* reaction Ni(iPr-amd)2* → Ni(iPr-amd)* + iPr-amd* on Al/Ni-terminated NiAl(110), iPr-amd: N,N'-diisopropylacetamidinate: rev-vdW-DF2 (remark: this method puts whole depositions too far uphill) reaction energy with each species adsorbed separately -1.42 eV
* gas-phase reaction CoCp(CO) + Si(NH2)(OSiH3)3 → CoH(NHSi(OSiH3)3)Cp(CO), second reactant: a molecular model of an amino group on oxide; surface modeled: silicon oxynitride: ωB97X-D3(BJ) Hirshfeld atomic charge q(Co) in the product 0.11 e
* alpha-quartz SiO₂, S_O defect, charge +1, spin 1/2, about C1 symmetry, nucleus: O with 2 Si at 1.59 to 1.63 Å, 2.87 Å from the atom with the most spin: PBEsol on HSE06 geometries ¹⁷O Fermi contact term -4.60 MHz, anisotropic ¹⁷O hyperfine coupling constant b (A∥ = a + 2b) -7.18 MHz, ¹⁷O quadrupole coupling constant -4.60 MHz, integrated spin magnetization in the atom's Voronoi volume 0.043 electrons
* MoCl₄* + B* -> MoCl₃* + BCl* on Mo (321): harmonic transition-state theory on RPBE//rev-vdW-DF2 (remark: a lower path, on which other bonds change too, may exist; a reactant or product has no intact minimum) log10 of the site-normalized forward rate constant in s⁻¹ at unit coverages, 200 °C 3.0, log10 of the site-normalized forward rate constant in s⁻¹ at unit coverages, 300 °C 4.6, log10 of the site-normalized forward rate constant in s⁻¹ at unit coverages, 400 °C 5.7
* gaseous IrCp(CO), name: carbonyl(cyclopentadienyl)iridium: r2SCAN-D4//ωB97X-D3(BJ) (remark: the singlet is spin-contaminated, so the true gap may differ much; a ground state's spin is unsure) S–T gap E_singlet − E_triplet (without ZPVE) 0.10 eV
* amorphous In-Ga-Zn-O (In:Ga:Zn = 1:3:2), Zn atom (neighbours O at 1.97, 1.98, 2.07 and 2.07 Å; nearest metal Zn at 3.04 Å; 2.32 Å from the defect) at an O vacancy (charge +1; the missing O was bonded to 1 In, 1 Ga and 2 Zn; nearest metals Ga at 1.6 Å, Zn at 1.9 Å, Zn at 2.3 Å, In at 2.7 Å and Ga at 3.5 Å): LAK on r2SCAN geometries (remark: a learned potential made the glass; this form is never the stable one in HSE06) site-projected s spin magnetisation (PAW sphere) -0.002 electrons, p component of the local spin magnetization in the PAW sphere -0.001 electrons, d-orbital spin population in the atom's PAW sphere 0.003 electrons
* gaseous WCl5(PMe3), name: pentachloro(trimethylphosphine)tungsten: binary-encounter-Bethe (BEB) theory on Hartree-Fock orbitals with an ωB97M-V threshold (remark: not checked against measurements; its ionization threshold is unsure; Hartree-Fock's electronic state may differ from DFT's) total ionisation cross section σ_ion for 10 eV electrons 0.168 Å², total ionisation cross section σ_ion for 12 eV electrons 0.565 Å², total ionisation cross section σ_ion for 15 eV electrons 3.33 Å², total ionisation cross section σ_ion for 20 eV electrons 10.5 Å², total ionisation cross section σ_ion for 30 eV electrons 20.6 Å², total ionisation cross section σ_ion for 50 eV electrons 29.0 Å²
* pristine α-Al₂O₃(0001), ordered monolayer of the thiol C8H18S (R-SH → RS* + H*, R = octyl, H* on a surface anion), coverage 3.41 molecules nm⁻², 2 per surface cell: optB88-vdW on rev-vdW-DF2 geometries (remark: not checked against measurements) SAM formation energy per molecule vs the unfunctionalized surface and gas-phase precursor (negative if exothermic) -2.33 eV
* bond scission of adsorbed HCO that gives CH* and O* on ruthenium (101̄5): optB88-vdW//rev-vdW-DF2 (remark: the same calculation in rev-vdW-DF2 missed its lab check) barrier height from the adsorbed reactant to the transition state 0.46 eV
* P42/nmc-phase ZrO₂ whose cation sites are 6.25% Sc and whose O sites are 1.56% vacant, the vacancies compensating the dopant, ε_xx = ε_yy = +3% referred to the polar phase's (111) plane, this phase's own lowest-energy orientation, one SQS realization, Zr₃₀Sc₂O₆₃: r2SCAN+rVV10 (remark: this method missed its lab check; the tetragonal cell is distorted, and is tetragonal only on average) average low-frequency dielectric constant at constant strain 32.6, out-of-plane static dielectric constant (constant strain, fourfold axis ~55° from the surface normal) 23.9, lowest principal low-frequency permittivity at constant strain, electronic plus ionic 19.8, intermediate principal component of the static permittivity tensor (clamped) 27.6, greatest principal value of the static relative permittivity tensor at zero strain change 50.4
* GeHCl₃···AlH₂Cl product complex formed by gas-phase ligand exchange between GeCl₄ and AlH₃, singlet state: ωB97X-D3(BJ) Al–Cl distance (bond formed in the reaction) 2.14 Å, MBO of the Al–Cl bond that forms in the reaction 1.01
* wurtzite ZnO with Mg on 16.7% of the cation sites, (0001) film at -3% biaxial strain, one quasi-random Zn40Mg8O48 cell, uniform polarization reversal through the layered hexagonal structure: r2SCAN+rVV10 cell volume per cation at the saddle point 23.13 Å3, transition-state c/a ratio 1.734, theoretical band gap E_g (at the transition state) 1.45 eV
* GaAs, Rh_Ga defect, each chemical potential set to the energy per atom of the pure element: HSE06 (remark: a hybrid suits this metal reservoir poorly; not checked against measurements) E_form (E_F at midgap) 1.71 eV, lowest-formation-energy charge state at midgap 0.00 e, E_form at the VBM (q = +1) 1.34 eV, E_form at the VBM (q = 0) 1.71 eV, E_form at the VBM (q = -1) 2.56 eV, E_form at the VBM (q = -2) 3.85 eV
* wurtzite AlN (space group P63mc), La on Al's site, neutral, 1e20 defects/cm³: PBEsol (partly with r2SCAN force constants) + T-matrix and Boltzmann transport (remark: the same calculation in r2SCAN missed its lab check; from a small supercell, whose images affect the defect strongly) mean phonon relaxation rate due to defect scattering at 2 THz 32 ns⁻¹, mean phonon relaxation rate due to defect scattering at 3 THz 470 ns⁻¹, mean phonon relaxation rate due to defect scattering at 4 THz 93 ns⁻¹, mean phonon relaxation rate due to defect scattering at 6 THz 88 ns⁻¹, mean phonon relaxation rate due to defect scattering at 8 THz 120 ns⁻¹, mean phonon relaxation rate due to defect scattering at 12 THz 94 ns⁻¹
* elementary step CHCHNH* + * → CHCHN* + H* on NiSi₂(111) with Si termination: harmonic transition-state theory on rev-vdW-DF2 (remark: this method missed its lab check on barriers) log10 of the forward rate coefficient in s⁻¹ at 200 °C 1.9, log10 of the forward rate coefficient in s⁻¹ at 300 °C 3.8, log10 of the forward rate coefficient in s⁻¹ at 400 °C 5.2, base-10 logarithm of the per-site reverse rate constant in s⁻¹ at 300 °C and unit coverages 8.1
* (213̄0) 180° domain wall in wurtzite ZnO, IDB* model, kink interval 2½ cells, step mechanism: kink motion, biaxial strain (in the plane perpendicular to the polarization axis): +2%: GGA-PBEsol (remark: not checked against measurements) domain wall energy per unit area 157.9 mJ/m², ΔE‡ for a one-step displacement of the whole domain wall, per wall area 64.7 mJ/m², ΔP between the adjacent domains 153.9 μC cm⁻²
* amorphous InGaZnO4 of low density (4.75 g/cm³), O atom (neighbours In at 2.16 Å (which has 5 O), Zn at 2.18 Å (4 O), In at 2.24 Å (5 O), In at 2.26 Å (6 O)), defect-free, quenched sample 1, rearranged to a lower form, 1 eV broadening, energy scale calibrated to ZnO's measured peak: r2SCAN with a full core hole (remark: not checked against measurements; a learned potential made the glass) O K-edge XANES peak height (absolute cross section, peak 1 of 3) 0.99 Mb, O K-edge XAS peak cross-section (peak 2 of 3) 0.98 Mb, σ_abs at the 3rd of 3 O K-edge peaks 0.39 Mb
* Ruddlesden-Popper Sr2TiO4 with 4 Ca for Sr in 4 formula units, lowest arrangement found, stress-free, space group P-421m, the ideal Ruddlesden-Popper cell's axes a ≤ b: LDA (remark: the same calculation in PBEsol on the r2SCAN+rVV10 structure missed its lab check) optical relative permittivity parallel to a 5.15, high-frequency dielectric constant along b 5.15, electronic (ion-clamped) permittivity along c 4.85
* NH₃* + F* -> NH₂* + HF* on Ir (211): rev-vdW-DF2 stretched N-H bond length in the TS geometry (bond breaking) 1.84 Å, d(H–F) at the transition state for the incipient bond 0.98 Å, magnitude of the TS imaginary frequency with the slab atoms held fixed 224 cm⁻¹, net Bader charge on the adsorbate in the activated complex -0.32 e, ΔZPE‡ (forward) -0.10 eV
* the reaction H2* + Cl* → HCl* + H* on Rh(111) precovered with 4.0 Cl per nm², 1.01 nm² cell: RPBE//rev-vdW-DF2 (remark: a stray imaginary mode, so a lower structure may lie near; DFT didn't follow the whole path; the clean surface's value is doubtful; it binds differently on the clean surface; the top lies below the separated reactants or products) transition-state energy relative to that on the clean surface, both referenced to the gas phase -0.35 eV
* In(OH)₄(H₂O)⁻ (aq), singlet, trigonal-bipyramidal structure: ωB97M-V/SMD//B3LYP-D4 with 12 explicit outer waters average combined charge of the outer solvating waters in the intrinsic atomic orbital scheme -0.43 e
* CHCN* → CH* + CN* on Si-terminated CoSi₂(111): r2SCAN+rVV10//rev-vdW-DF2 (remark: the same calculation in rev-vdW-DF2 missed its lab check) barrier height from the adsorbed reactant to the transition state 1.49 eV
* Si₂N₂O (amorphous), reaction Si-O + HBr → Si-Br + H-O of one molecule with one Si-O bond, for one representative 1.6 Å Si–O bond, attacked Si coordinated by 3 O and 1 N, leaving O by 2 Si, Si–O–Si angle 145°: rev-vdW-DF2 on r2SCAN+rVV10 geometries (remark: barely checked against measurements; a learned potential made the glass; other bonds change too; probably about 0.2 eV too low, to judge by coupled cluster on molecules; the attacked bond doesn't fully break) TS energy (relative to the isolated molecule and bare glass) 3.71 eV, energy barrier relative to the most stable pre-reaction complex at the bond 0.95 eV
* Al₂SiO₅ (amorphous), reaction Si-O + HF → Si-F + H-O of one molecule with one Si-O bond, at one 1.57 Å bond of the attacked SiO4 unit, selected for low transition-state energy, the leaving O bridging 1 Si and 1 Al at an angle of 121°: r2SCAN on r2SCAN+rVV10 geometries (remark: not checked against measurements; a learned potential made the glass; other bonds change too; the search is unsure in glasses with a metal) pre-reactive complex energy relative to the separated reactants (free molecule and empty glass) -0.19 eV